Compound & Space group & Case & Method & Remark & Result \\
\hline
ferroelectric orthorhombic HfO$_{2}$ & - & substitutional indium impurity at the hafnium site, charge +1, spin 1, about C1 symmetry, nucleus: O with 3 Hf at 2.11 to 2.25 Å and 1 O at 2.34 Å, 4.43 Å from the atom with the most spin & hybrid DFT (HSE06) & a lower, rearranged state exists; the electron may be partly the host's own & isotropic ¹⁷O HFCC -24.8 MHz; uniaxial hyperfine constant b of the oxygen-17 nucleus (A∥ = a + 2b) -33.3 MHz; ¹⁷O quadrupolar coupling constant C$_{Q}$ -5.85 MHz; η$_{Q}$ 0.10; ∫(ρ↑ − ρ↓) dV over the atom's Voronoi cell 0.415 electrons; N$_{s}$↑ − N$_{s}$↓ in the atom's PAW sphere 0.009 electrons \\
alpha-Al$_{2}$O$_{3}$ & R-3c, rhombohedral & complex formed by a substitutional calcium impurity at the aluminum site and a vacancy on the oxygen sublattice, charge +2, spin 1/2, about C1 symmetry, nucleus: O with 4 Al at 1.87 to 2.01 Å, 2.52 Å from the atom with the most spin & r²SCAN on HSE06 geometries & in a test radical the isotropic part was over 25% off the all-electron value & isotropic ¹⁷O HFCC -19.1 MHz; uniaxial hyperfine constant b of the oxygen-17 nucleus (A∥ = a + 2b) -21.2 MHz \\